First-principles data

We ran RPBE on a molybdenum-for-tantalum substitution in theta-TaN [P-6m2] (remark: not checked against measurements) and found that its lowest eigenvalue of the elastic dipole tensor (positive for lattice expansion) is -4.7 eV, its second-largest principal component of the elastic dipole tensor (positive if the defect expands the lattice) is -3.0 eV and its largest principal value of the elastic dipole tensor (positive for lattice expansion) is -3.0 eV.
When Mn on Al's site in wurtzite AlN [P63mc] (in its lowest form at each charge) is calculated with DFT (r2SCAN) (remark: not checked against measurements), the minimum principal component of the elastic dipole tensor for q = 0 (positive = expansive) is -0.5 eV, the median of the three elastic dipole tensor eigenvalues for the defect with charge 0 (positive when the crystal tends to expand) is 5.9 eV and the highest principal component of the elastic dipole tensor, P_max (charge state 0, positive for expansion of the host) is 5.9 eV.
When interstitial Mn in C [Fd-3m] (in the lowest form on its migration path) is calculated with DFT (PBEsol) (remark: the same calculation in r2SCAN missed its lab check), the minimum principal component of the elastic dipole tensor for q = 0 (positive = expansive) is 17.7 eV, the median of the three elastic dipole tensor eigenvalues for the defect with charge 0 (positive when the crystal tends to expand) is 38.0 eV and the highest principal component of the elastic dipole tensor, P_max (charge state 0, positive for expansion of the host) is 76.5 eV.
We ran DD-r²SCAN on interstitial oxygen paired with hydrogen in an interstitial position in monoclinic HfO₂ (in its lowest form at each charge) (remark: not checked against measurements) and found that its lowest principal value of the force dipole tensor at defect charge q = +1, Fermi level at the top of the valence band (positive when it dilates the crystal) is 0.8 eV, its second-largest principal value of the elastic dipole tensor Pij at q = +1 with the Fermi level at the valence band edge (positive sign for expansion) is 4.3 eV and its largest principal value of the elastic dipole tensor in charge state +1 with the Fermi level at the VBM (positive for lattice expansion) is 9.3 eV.
When interstitial Ni in alpha-Al2O3 [R-3c] (in its lowest form at each charge) is calculated with hybrid DFT (HSE06) (remark: the supercell may bias an open shell's anisotropy; not checked against measurements), the lowest principal value of the force dipole tensor at defect charge q = +1, Fermi level at the top of the valence band (positive when it dilates the crystal) is 9.1 eV, the second-largest principal value of the elastic dipole tensor Pij at q = +1 with the Fermi level at the valence band edge (positive sign for expansion) is 12.4 eV and the largest principal value of the elastic dipole tensor in charge state +1 with the Fermi level at the VBM (positive for lattice expansion) is 27.8 eV.
When an oxygen monovacancy in HfZrO₄ [Pc] (an ordered alloy, in its lowest form at each charge) is calculated with hybrid DFT (HSE06) (remark: not checked against measurements), the lowest principal value of the force dipole tensor at defect charge q = +2, Fermi level at the top of the valence band (positive when it dilates the crystal) is -5.1 eV, the second-largest principal value of the elastic dipole tensor Pij at q = +2 with the Fermi level at the valence band edge (positive sign for expansion) is 3.9 eV and the largest principal value of the elastic dipole tensor in charge state +2 with the Fermi level at the VBM (positive for lattice expansion) is 5.0 eV.
We ran hybrid DFT (HSE06) on a tin monovacancy paired with a fluorine-for-oxygen substitution in rutile SnO₂ (in its lowest form at each charge) (remark: not checked against measurements) and found that its lowest principal value of the force dipole tensor at defect charge q = -3, Fermi level at the top of the valence band (positive when it dilates the crystal) is 7.8 eV, its second-largest principal value of the elastic dipole tensor Pij at q = -3 with the Fermi level at the valence band edge (positive sign for expansion) is 11.1 eV and its largest principal value of the elastic dipole tensor in charge state -3 with the Fermi level at the VBM (positive for lattice expansion) is 14.5 eV.
When Ta on Si's site in β-Si3N4 [P63/m] (in its lowest form at each charge) is calculated with DFT (r2SCAN) (remark: the spin is unsure; not checked against measurements), the lowest principal value of the force dipole tensor at defect charge q = -1, Fermi level at the top of the valence band (positive when it dilates the crystal) is 10.0 eV, the second-largest principal value of the elastic dipole tensor Pij at q = -1 with the Fermi level at the valence band edge (positive sign for expansion) is 23.2 eV and the largest principal value of the elastic dipole tensor in charge state -1 with the Fermi level at the VBM (positive for lattice expansion) is 23.2 eV.
When a carbon-for-oxygen substitution paired with a carbon-for-oxygen substitution in β-Ga₂O₃ (in its lowest form at each charge) is calculated with DD-r²SCAN (remark: the supercell may bias an open shell's anisotropy; not checked against measurements), the lowest principal value of the force dipole tensor at defect charge q = -1, Fermi level at the top of the valence band (positive when it dilates the crystal) is 0.1 eV, the second-largest principal value of the elastic dipole tensor Pij at q = -1 with the Fermi level at the valence band edge (positive sign for expansion) is 13.5 eV and the largest principal value of the elastic dipole tensor in charge state -1 with the Fermi level at the VBM (positive for lattice expansion) is 14.4 eV.
We ran hybrid DFT (HSE06) on interstitial oxygen paired with a tungsten-for-indium substitution in InGaZnO₄ [P2/m] (with its cations ordered, in its lowest form at each charge) (remark: not checked against measurements) and found that its lowest principal value of the force dipole tensor at defect charge q = +1, Fermi level at the top of the valence band (positive when it dilates the crystal) is -0.3 eV, its second-largest principal value of the elastic dipole tensor Pij at q = +1 with the Fermi level at the valence band edge (positive sign for expansion) is 9.0 eV and its largest principal value of the elastic dipole tensor in charge state +1 with the Fermi level at the VBM (positive for lattice expansion) is 17.8 eV.
When a titanium monovacancy paired with a silicon-for-titanium substitution in anatase (TiO₂) (in the lowest form on its migration path) is calculated with DFT (PBEsol) (remark: a rival form or path lies close; not checked against measurements), the lowest principal value of the force dipole tensor at defect charge q = -4, Fermi level at the top of the valence band (positive when it dilates the crystal) is -10.5 eV, the second-largest principal value of the elastic dipole tensor Pij at q = -4 with the Fermi level at the valence band edge (positive sign for expansion) is 3.1 eV and the largest principal value of the elastic dipole tensor in charge state -4 with the Fermi level at the VBM (positive for lattice expansion) is 5.6 eV.
We ran hybrid DFT (HSE06) on hydrogen in an interstitial position paired with a phosphorus-for-silicon substitution in 3C-SiC [F-43m] (in its lowest form at each charge) (remark: the pair may not be bound; not checked against measurements) and found that its lowest principal value of the force dipole tensor at defect charge q = +2, Fermi level at the top of the valence band (positive when it dilates the crystal) is -4.5 eV, its second-largest principal value of the elastic dipole tensor Pij at q = +2 with the Fermi level at the valence band edge (positive sign for expansion) is 0.6 eV and its largest principal value of the elastic dipole tensor in charge state +2 with the Fermi level at the VBM (positive for lattice expansion) is 2.6 eV.
When fluorine in an interstitial position in diamond cubic Si (in its lowest form at each charge) is calculated with hybrid DFT (HSE06), the lowest principal value of the force dipole tensor at defect charge q = +1, Fermi level at the top of the valence band (positive when it dilates the crystal) is 4.2 eV, the second-largest principal value of the elastic dipole tensor Pij at q = +1 with the Fermi level at the valence band edge (positive sign for expansion) is 4.2 eV and the largest principal value of the elastic dipole tensor in charge state +1 with the Fermi level at the VBM (positive for lattice expansion) is 16.8 eV.
We ran DFT (r2SCAN) on Ge on In's site next to interstitial F in bixbyite In2O3 [Ia-3] (in its lowest form at each charge) (remark: not checked against measurements) and found that its minimum principal component of the elastic dipole tensor for q = 0 (positive = expansive) is -9.4 eV, its median of the three elastic dipole tensor eigenvalues for the defect with charge 0 (positive when the crystal tends to expand) is -4.5 eV and its highest principal component of the elastic dipole tensor, P_max (charge state 0, positive for expansion of the host) is -0.6 eV.
When hydrogen in an interstitial position paired with a phosphorus-for-germanium substitution in zinc-blende SiGe (an ordered alloy, in its lowest form at each charge) is calculated with DD-r²SCAN (remark: not checked against measurements), the minimum principal component of the elastic dipole tensor for q = 0 (positive = expansive) is -1.5 eV, the median of the three elastic dipole tensor eigenvalues for the defect with charge 0 (positive when the crystal tends to expand) is -1.5 eV and the highest principal component of the elastic dipole tensor, P_max (charge state 0, positive for expansion of the host) is 3.0 eV.
When a vacancy of O next to a vacancy of Si in ZrSiO4 [I41/amd] (in its lowest form at each charge) is calculated with DD-r²SCAN (remark: the supercell may bias an open shell's anisotropy; not checked against measurements), the lowest principal value of the force dipole tensor at defect charge q = -3, Fermi level at the top of the valence band (positive when it dilates the crystal) is 10.2 eV, the second-largest principal value of the elastic dipole tensor Pij at q = -3 with the Fermi level at the valence band edge (positive sign for expansion) is 10.4 eV and the largest principal value of the elastic dipole tensor in charge state -3 with the Fermi level at the VBM (positive for lattice expansion) is 21.3 eV.
We ran hybrid DFT (HSE06) on a gallium-for-zirconium substitution in monoclinic ZrO₂ [P2₁/c] (in its lowest form at each charge) (remark: not checked against measurements) and found that its lowest principal value of the force dipole tensor at defect charge q = -1, Fermi level at the top of the valence band (positive when it dilates the crystal) is -9.3 eV, its second-largest principal value of the elastic dipole tensor Pij at q = -1 with the Fermi level at the valence band edge (positive sign for expansion) is -3.2 eV and its largest principal value of the elastic dipole tensor in charge state -1 with the Fermi level at the VBM (positive for lattice expansion) is 1.1 eV.
When interstitial Ti in wurtzite GaN [P63mc] (in its lowest form at each charge) is calculated with DFT (r2SCAN) (remark: not checked against measurements), the lowest principal value of the force dipole tensor at defect charge q = +3, Fermi level at the top of the valence band (positive when it dilates the crystal) is 14.0 eV, the second-largest principal value of the elastic dipole tensor Pij at q = +3 with the Fermi level at the valence band edge (positive sign for expansion) is 24.6 eV and the largest principal value of the elastic dipole tensor in charge state +3 with the Fermi level at the VBM (positive for lattice expansion) is 24.8 eV.
When a hafnium-for-copper substitution in theta-CuAl₂ is calculated with DFT (PBEsol) (remark: not checked against measurements), the lowest eigenvalue of the elastic dipole tensor (positive for lattice expansion) is 11.9 eV, the second-largest principal component of the elastic dipole tensor (positive if the defect expands the lattice) is 11.9 eV and the largest principal value of the elastic dipole tensor (positive for lattice expansion) is 15.4 eV.
When interstitial Cu in rutile GeO2 [P42/mnm] (in the lowest form on its migration path) is calculated with DFT (r2SCAN) (remark: the supercell may bias an open shell's anisotropy; not checked against measurements), the lowest principal value of the force dipole tensor at defect charge q = +2, Fermi level at the top of the valence band (positive when it dilates the crystal) is 10.8 eV, the second-largest principal value of the elastic dipole tensor Pij at q = +2 with the Fermi level at the valence band edge (positive sign for expansion) is 21.6 eV and the largest principal value of the elastic dipole tensor in charge state +2 with the Fermi level at the VBM (positive for lattice expansion) is 29.6 eV.
We ran DD-r²SCAN on a magnesium monovacancy paired with a nitrogen-for-oxygen substitution in MgO [Fm-3m] (in its lowest form at each charge) (remark: the supercell may bias an open shell's anisotropy; not checked against measurements) and found that its lowest principal value of the force dipole tensor at defect charge q = +1, Fermi level at the top of the valence band (positive when it dilates the crystal) is 2.9 eV, its second-largest principal value of the elastic dipole tensor Pij at q = +1 with the Fermi level at the valence band edge (positive sign for expansion) is 9.8 eV and its largest principal value of the elastic dipole tensor in charge state +1 with the Fermi level at the VBM (positive for lattice expansion) is 12.1 eV.
When an oxygen monovacancy paired with a phosphorus-for-silicon substitution in hafnon (HfSiO₄) (in its lowest form at each charge) is calculated with DD-r²SCAN (remark: not checked against measurements), the lowest principal value of the force dipole tensor at defect charge q = -3, Fermi level at the top of the valence band (positive when it dilates the crystal) is -0.2 eV, the second-largest principal value of the elastic dipole tensor Pij at q = -3 with the Fermi level at the valence band edge (positive sign for expansion) is 15.2 eV and the largest principal value of the elastic dipole tensor in charge state -3 with the Fermi level at the VBM (positive for lattice expansion) is 25.3 eV.
When Hf on Ru's site in hcp Ru [P63/mmc] is calculated with DFT (PBEsol) (remark: this method missed its lab check), the lowest eigenvalue of the elastic dipole tensor (positive for lattice expansion) is 11.7 eV, the second-largest principal component of the elastic dipole tensor (positive if the defect expands the lattice) is 11.7 eV and the largest principal value of the elastic dipole tensor (positive for lattice expansion) is 16.0 eV.
When hydrogen in an interstitial position in wurtzite BeO [P6₃mc] (in its lowest form at each charge) is calculated with hybrid DFT (HSE06) (remark: not checked against measurements), the lowest principal value of the force dipole tensor at defect charge q = +1, Fermi level at the top of the valence band (positive when it dilates the crystal) is 3.3 eV, the second-largest principal value of the elastic dipole tensor Pij at q = +1 with the Fermi level at the valence band edge (positive sign for expansion) is 3.3 eV and the largest principal value of the elastic dipole tensor in charge state +1 with the Fermi level at the VBM (positive for lattice expansion) is 12.9 eV.
We ran hybrid DFT (HSE06) on copper in an interstitial position paired with a nitrogen-for-oxygen substitution in alpha-quartz SiO₂ [P3₂21] (in its lowest form at each charge) (remark: not checked against measurements) and found that its minimum principal component of the elastic dipole tensor for q = 0 (positive = expansive) is 1.7 eV, its median of the three elastic dipole tensor eigenvalues for the defect with charge 0 (positive when the crystal tends to expand) is 3.6 eV and its highest principal component of the elastic dipole tensor, P_max (charge state 0, positive for expansion of the host) is 5.4 eV.
We ran hybrid DFT (HSE06) on a boron-for-silicon substitution in sinoite (Si₂N₂O) (in its lowest form at each charge) (remark: the supercell may bias an open shell's anisotropy; not checked against measurements) and found that its lowest principal value of the force dipole tensor at defect charge q = +1, Fermi level at the top of the valence band (positive when it dilates the crystal) is -14.1 eV, its second-largest principal value of the elastic dipole tensor Pij at q = +1 with the Fermi level at the valence band edge (positive sign for expansion) is -8.6 eV and its largest principal value of the elastic dipole tensor in charge state +1 with the Fermi level at the VBM (positive for lattice expansion) is -6.9 eV.